Ba2SrCaO4 in #10
functional: r2SCAN
square root of the a-axis mean-square displacement of Ba at 298 K: 0.088 Å
RMS atomic displacement (Ba, b axis, 298 K): 0.088 Å
u_rms,∥c(Ba, 298 K): 0.094 Å
square root of the a-axis mean-square displacement of Sr at 298 K: 0.084 Å
RMS atomic displacement (Sr, b axis, 298 K): 0.081 Å
u_rms,∥c(Sr, 298 K): 0.078 Å

Cu2GaAlO4 in #164
functional: r2SCAN
Froehlich coupling parameter of the electron polaron: 0.815
electron polaron binding energy: 64 meV
electron polaron effective mass: 0.67 mₑ
hole Fröhlich coupling constant: 2.64
average LO phonon energy: 78 meV

TlNdMo2O8 in #126
functional: r2SCAN
remark: 4f levels left out
energy above the ground-state hull: 0.0 meV atom⁻¹
density: 5.86 g/cm^3
spin-orbit-corrected formation energy per atom: -2.413 eV atom⁻¹

Th3Sb4 in I-43d
functional: HSE06
clamped-ion dielectric permittivity ε(∞): 26.0
real part of the refractive index: 5.10
optical anisotropy Δn: 0.000
normal-incidence reflectance below the band gap: 0.452
electronic polarizability: 44.6 Å³ per formula unit

YAlO2S in #99, temp. 300 K
functional: r2SCAN
lattice thermal conductivity along the a axis within a single 100 nm grain: 16 W m⁻¹ K⁻¹
lattice thermal conductivity κL of an individual 100 nm crystallite along the b axis: 16 W m⁻¹ K⁻¹
phonon thermal conductivity in the c direction inside one 100 nm grain: 7.2 W m⁻¹ K⁻¹

NbS2F2 in #2
functional: r2SCAN+rVV10
frequency of the highest phonon mode: 598 cm⁻¹
highest zone-centre LO frequency: 594 cm⁻¹
average phonon frequency: 297 cm⁻¹
Debye temperature from the mean phonon frequency: 570 K
largest phonon band gap: 57 cm⁻¹
E_ZPE: 55.2 meV atom⁻¹

CaSc2ZrO6 in #146
functional: r2SCAN
remark: without LO-TO splitting
highest-frequency Γ mode without LO–TO splitting: 660 cm⁻¹

Na3WO4F in Pnma
functional: r2SCAN
average on-site IFC (Na): 57 N/m
average on-site IFC (W): 1090 N/m
average on-site IFC (O): 273 N/m
average on-site IFC (F): 79 N/m